Task: estimate the HSE06 on r2SCAN geometries result for a Zn atom (neighbours O at 1.90, 1.97 and 1.99 Å; nearest metal Ga at 2.90 Å; 1.87 Å from the defect) with the most spin in its sphere at an O vacancy (charge +1; the missing O was bonded to 1 Ga and 3 Zn; nearest metals Zn at 1.9 Å, Zn at 1.9 Å, Ga at 2.0 Å, Zn at 2.1 Å and Zn at 3.7 Å) in amorphous gallium zinc oxide with an atomic Ga:Zn ratio of 1:1 (remark: a learned potential made the glass; this form is never the stable one in HSE06).
Answer: s contribution to the local spin moment in the PAW sphere 0.032 electrons, on-site p spin magnetisation within the PAW radius 0.035 electrons and atomic d spin population ρ_d within the PAW radius 0.007 electrons

Task: estimate the HSE06 on r2SCAN geometries result for a Ga atom (neighbours O at 1.83, 1.86, 1.88 and 1.90 Å; nearest metal Zn at 2.84 Å; 4.01 Å from the defect) at an O vacancy (charge +1; the missing O was bonded to 3 Ga; nearest metals Ga at 1.6 Å, Ga at 1.8 Å, Ga at 2.4 Å, Ga at 3.6 Å and Ga at 3.7 Å) in amorphous oxide with a metal composition of In:Ga:Zn = 1:4:1 (remark: a learned potential made the glass; this form is never the stable one in HSE06).
Answer: s contribution to the local spin moment in the PAW sphere 0.003 electrons, on-site p spin magnetisation within the PAW radius 0.005 electrons and atomic d spin population ρ_d within the PAW radius 0.002 electrons

Task: estimate the HSE06 on r2SCAN geometries result for a Ga atom (neighbours O at 1.83, 1.84 and 1.97 Å; H at 1.61 Å; nearest metal Zn at 2.93 Å; 1.61 Å from the defect) at an O vacancy holding one H (charge 0; as H on metal; the missing O was bonded to 1 In, 1 Ga and 2 Zn; nearest metals Ga at 1.8 Å, Zn at 2.3 Å, In at 2.5 Å, Zn at 2.5 Å and Ga at 3.4 Å) in amorphous oxide with a metal composition of In:Ga:Zn = 1:1:2 (remark: a learned potential made the glass; this form is never the stable one in HSE06).
Answer: s contribution to the local spin moment in the PAW sphere 0.019 electrons, on-site p spin magnetisation within the PAW radius 0.025 electrons and atomic d spin population ρ_d within the PAW radius 0.003 electrons

Task: estimate the r2SCAN result for a Zn atom (neighbours O at 1.87, 1.93 and 2.04 Å; nearest metal Zn at 2.68 Å; 1.93 Å from the defect) at an O vacancy (charge +1; the missing O was bonded to 2 In and 2 Zn; nearest metals Zn at 1.8 Å, Zn at 1.9 Å, In at 2.0 Å, In at 2.4 Å and Ga at 3.7 Å) in amorphous In-Ga-Zn oxide (In:Ga:Zn = 2:1:1) (remark: a learned potential made the glass; it may ionize in a larger cell; this form is never the stable one in HSE06).
Answer: s contribution to the local spin moment in the PAW sphere 0.022 electrons, on-site p spin magnetisation within the PAW radius 0.019 electrons and atomic d spin population ρ_d within the PAW radius 0.011 electrons

Q: What does r2SCAN give for an O atom (neighbours Ga at 1.87 Å (which has 4 O), Ga at 1.92 Å (4 O), Zn at 2.01 Å (4 O); 2.68 Å from the defect) at an O vacancy (charge +1; the missing O was bonded to 1 In, 1 Ga and 2 Zn; nearest metals Ga at 1.8 Å, Zn at 2.2 Å, In at 2.5 Å, Zn at 2.6 Å and Zn at 3.2 Å) in amorphous oxide with a metal composition of In:Ga:Zn = 1:1:4 (remark: a learned potential made the glass; this form is never the stable one in HSE06)?
A: The s contribution to the local spin moment in the PAW sphere is 0.013 electrons and the on-site p spin magnetisation within the PAW radius is 0.062 electrons.

Q: What does LAK on r2SCAN geometries give for a Zn atom (neighbours O at 1.94, 1.95, 1.96 and 2.21 Å; H at 1.78 Å; nearest metal Zn at 2.96 Å; 1.78 Å from the defect) at interstitial H (charge 0; as H on metal; nearest metals Zn at 1.8 Å, Zn at 1.8 Å, In at 2.1 Å, Zn at 2.9 Å and In at 3.5 Å) in amorphous In-Ga-Zn oxide (In:Ga:Zn = 5:1:6) (remark: a learned potential made the glass; the structure isn't a minimum in HSE06; this form is never the stable one in HSE06)?
A: The s contribution to the local spin moment in the PAW sphere is -0.006 electrons, the on-site p spin magnetisation within the PAW radius is 0.002 electrons and the atomic d spin population ρ_d within the PAW radius is 0.050 electrons.

Q: What does LAK on r2SCAN geometries give for an O atom (neighbours Zn at 2.10 Å (which has 5 O), In at 2.10 Å (5 O), In at 2.20 Å (5 O), In at 2.27 Å (6 O); 2.49 Å from the defect) at interstitial H (charge 0; as H on metal; nearest metals Zn at 1.8 Å, In at 2.4 Å, Ga at 2.7 Å, In at 3.0 Å and Ga at 3.1 Å) in amorphous In-Ga-Zn oxide (In:Ga:Zn = 10:1:1) (remark: a learned potential made the glass; this form is never the stable one in HSE06)?
A: The s contribution to the local spin moment in the PAW sphere is 0.002 electrons and the on-site p spin magnetisation within the PAW radius is 0.065 electrons.

Task: estimate the HSE06 on r2SCAN geometries result for a Ga atom (neighbours O at 1.85, 1.87, 1.89, 1.97 and 2.12 Å; nearest metal Ga at 3.00 Å; 4.21 Å from the defect) at an O vacancy holding one H (charge 0; as H on metal; the missing O was bonded to 2 Ga; nearest metals Ga at 1.2 Å, Ga at 2.2 Å, Ga at 3.2 Å, Ga at 3.5 Å and Ga at 3.5 Å) in amorphous Ga2O3 (remark: a learned potential made the glass; this form is never the stable one in HSE06).
Answer: s contribution to the local spin moment in the PAW sphere 0.001 electrons, on-site p spin magnetisation within the PAW radius 0.001 electrons and atomic d spin population ρ_d within the PAW radius 0.001 electrons

Q: What does r2SCAN give for an O atom (neighbours Ga at 1.91 Å (which has 3 O), Zn at 1.92 Å (4 O), Zn at 1.94 Å (3 O), Zn at 2.09 Å (4 O); 2.81 Å from the defect) at an O vacancy (charge +1; the missing O was bonded to 1 In, 1 Ga and 1 Zn; nearest metals Ga at 1.6 Å, Zn at 2.4 Å, In at 3.3 Å, Zn at 3.3 Å and Zn at 3.4 Å) in amorphous InGaZnO4 of low density (5.24 g/cm³) (remark: a learned potential made the glass; this form is never the stable one in HSE06)?
A: The s contribution to the local spin moment in the PAW sphere is 0.007 electrons and the on-site p spin magnetisation within the PAW radius is 0.061 electrons.

Task: estimate the HSE06 on r2SCAN geometries result for an O atom (neighbours Ga at 1.86 Å (which has 4 O), Ga at 1.90 Å (4 O), Ga at 1.97 Å (3 O); 2.76 Å from the defect) at an O vacancy (charge +1; the missing O was bonded to 2 Ga and 1 Zn; nearest metals Ga at 1.8 Å, Zn at 2.0 Å, Ga at 2.7 Å, Ga at 3.2 Å and Ga at 3.7 Å) in amorphous gallium zinc oxide with an atomic Ga:Zn ratio of 5:1 (remark: a learned potential made the glass; this form is never the stable one in HSE06).
Answer: s contribution to the local spin moment in the PAW sphere 0.010 electrons and on-site p spin magnetisation within the PAW radius 0.067 electrons

Task: estimate the HSE06 on r2SCAN geometries result for an O atom (neighbours Ga at 1.87 Å (which has 4 O), Ga at 1.91 Å (4 O), Ga at 1.98 Å (4 O); H at 2.28 Å; 2.28 Å from the defect) at interstitial H (charge 0; as H on metal; nearest metals Ga at 2.1 Å, Ga at 2.5 Å, In at 2.5 Å, Ga at 2.6 Å and Ga at 3.1 Å) in amorphous indium gallium oxide with an atomic In:Ga ratio of 1:2 (remark: a learned potential made the glass; this form is never the stable one in HSE06).
Answer: s contribution to the local spin moment in the PAW sphere 0.004 electrons and on-site p spin magnetisation within the PAW radius 0.057 electrons

Q: What does HSE06 on r2SCAN geometries give for an In atom (neighbours O at 2.09, 2.10, 2.13 and 2.29 Å; nearest metal Ga at 3.10 Å; 1.94 Å from the defect) with the most spin in its sphere at an O vacancy (charge +1; the missing O was bonded to 1 In and 2 Ga; nearest metals Ga at 1.7 Å, In at 1.9 Å, Ga at 2.5 Å, Ga at 3.3 Å and In at 3.4 Å) in amorphous indium gallium oxide with an atomic In:Ga ratio of 1:1 (remark: a learned potential made the glass; this form is never the stable one in HSE06)?
A: The s contribution to the local spin moment in the PAW sphere is 0.080 electrons, the on-site p spin magnetisation within the PAW radius is 0.083 electrons and the atomic d spin population ρ_d within the PAW radius is 0.010 electrons.

Q: What does r2SCAN give for a Ga atom (neighbours O at 1.80, 1.85, 1.85 and 1.88 Å; nearest metal Zn at 2.94 Å; 2.54 Å from the defect) at interstitial H (charge 0; as H on metal; nearest metals Zn at 1.7 Å, Zn at 1.7 Å, Ga at 2.5 Å, Zn at 2.9 Å and In at 3.4 Å) in amorphous oxide with a metal composition of In:Ga:Zn = 1:3:6 (remark: a learned potential made the glass; the structure isn't a minimum in HSE06; this form is never the stable one in HSE06)?
A: The s contribution to the local spin moment in the PAW sphere is -0.002 electrons, the on-site p spin magnetisation within the PAW radius is -0.003 electrons and the atomic d spin population ρ_d within the PAW radius is -0.001 electrons.

Q: What does HSE06 on r2SCAN geometries give for an In atom (neighbours O at 2.06, 2.08, 2.14, 2.22 and 2.25 Å; nearest metal Zn at 2.97 Å; 4.18 Å from the defect) at an O vacancy (charge +1; the missing O was bonded to 1 In and 2 Zn; nearest metals Zn at 1.9 Å, Zn at 1.9 Å, In at 2.1 Å, Zn at 3.3 Å and Zn at 3.4 Å) in amorphous indium zinc oxide with an atomic In:Zn ratio of 1:2 (remark: a learned potential made the glass; this form is never the stable one in HSE06)?
A: The s contribution to the local spin moment in the PAW sphere is 0.001 electrons, the on-site p spin magnetisation within the PAW radius is 0.000 electrons and the atomic d spin population ρ_d within the PAW radius is 0.000 electrons.

Q: What does r2SCAN give for an In atom (neighbours O at 2.06, 2.07, 2.12 and 2.22 Å; nearest metal Ga at 2.98 Å; 1.81 Å from the defect) with the most spin in its sphere at an O vacancy (charge +1; the missing O was bonded to 4 In; nearest metals In at 1.8 Å, In at 2.1 Å, In at 2.2 Å, In at 2.6 Å and In at 3.6 Å) in amorphous oxide with a metal composition of In:Ga:Zn = 4:1:1 (remark: a learned potential made the glass; this form is never the stable one in HSE06)?
A: The s contribution to the local spin moment in the PAW sphere is 0.062 electrons, the on-site p spin magnetisation within the PAW radius is 0.057 electrons and the atomic d spin population ρ_d within the PAW radius is 0.010 electrons.

Q: What does LAK on r2SCAN geometries give for an In atom (neighbours O at 2.04, 2.07, 2.30 and 2.43 Å; nearest metal Zn at 2.80 Å; 1.98 Å from the defect) with the most spin in its sphere at an O vacancy (charge +1; the missing O was bonded to 1 In and 2 Zn; nearest metals Zn at 1.8 Å, In at 2.0 Å, Zn at 2.3 Å, Zn at 3.4 Å and Zn at 3.5 Å) in amorphous indium zinc oxide with an atomic In:Zn ratio of 1:1 (remark: a learned potential made the glass; this form is never the stable one in HSE06)?
A: The s contribution to the local spin moment in the PAW sphere is 0.111 electrons, the on-site p spin magnetisation within the PAW radius is 0.097 electrons and the atomic d spin population ρ_d within the PAW radius is -0.001 electrons.